First-principles data

BP (space group Fm-3m)
functional: DFT-r2SCAN
ΔHf: 0.72 eV/atom
expt.: BP (phase not stated): formation enthalpy -27.6 kcal/mol (298 K, crystalline, fluorine bomb calorimetry)

tetragonal ordered Sn0.75Si0.25 (space group #115)
functional: DFT-PBEsol
average volume per atom: 30.7 Å3/atom

tetragonal Ga2AlNAs2 (space group #119), at 10 GPa
functional: WC
calculated direct band gap: 0.149 eV

orthorhombic Hf2TaAlC4 (space group #47)
functional: SevenNet-l3i5 (machine-learned potential)
modulus of rigidity (Hill average): 147.4 GPa
aggregate Young's modulus Y (VRH): 366.5 GPa
Poisson's ratio (Voigt–Reuss–Hill average): 0.243
vL (polycrystal): 6.301 km s⁻¹
transverse elastic wave velocity in the polycrystal: 3.672 km s⁻¹
ΘD (elastic): 535.2 K

Na2TlPO4 (space group I-42m)
functional: DFT-HSE06
remark: doubtful
minimum optical phonon frequency ω_min at the Γ point (imaginary modes negative): 17.46 cm^-1

orthorhombic CsAuS (space group #63)
functional: DFT-r2SCAN
minimum optical phonon frequency ω_min at the Γ point (imaginary modes negative): 26.41 cm^-1
average lattice thermal conductivity at 300 K: 0.793 W/m-K
directionally averaged lattice thermal conductivity at 300 K without isotope scattering: 0.795 W/m-K

trigonal Ba2CaSrNb2O9 (space group #164)
functional: AM05
average volume per atom: 15.5 Å3/atom

In4PTe3 (space group Pm-3m)
functional: DFT-PBEsol
ΔHf: -0.15 eV/atom

HfSSe (space group P-3m1)
functional: rVV10
remark: without LO-TO splitting
highest optical phonon frequency at Γ: 304 cm^-1

tetragonal Ba2SrSnO (space group #123)
functional: DFT-PBEsol
modulus of rigidity (Hill average): 29.83 GPa
aggregate Young's modulus Y (VRH): 72.86 GPa
highest Γ-point phonon frequency of the simulation cell: 204.1 cm^-1
Poisson's ratio (Voigt–Reuss–Hill average): 0.221
vL (polycrystal): 3.879 km s⁻¹
transverse elastic wave velocity in the polycrystal: 2.321 km s⁻¹

rhombohedral ordered Sc0.5In0.5N (space group #166), +0.75% (0001) biaxial strain
functional: PET-OMAD-S (machine-learned potential)
average volume per atom: 12.0 Å3/atom

monoclinic RbAsS2 (space group #9)
functional: SevenNet-0 (machine-learned potential)
minimum optical phonon frequency ω_min at the Γ point (imaginary modes negative): 29.21 cm^-1

orthorhombic Ca3PI3 (space group #25)
functional: PET-MAD-S 1.6+D3(BJ) (machine-learned potential)
ΔHf: -1.72 eV/atom

monoclinic Sr5SeS3Te (space group #8)
functional: DFT-r2SCAN
static k value: 11.8

rhombohedral ordered Ba0.8Sr0.2Te (space group #166), +2.4% uniaxial strain parallel to [0001]
functional: DFT-HSE06
calculated direct band gap: 2.763 eV
strain energy Es: 2.615 meV atom⁻¹
uniaxial stress (tension positive): 0.844 GPa

triclinic NaSr2InI5Br (space group #1)
functional: DFT-r2SCAN
average ε∞: 3.462
directionally averaged long-wavelength refractive index: 1.861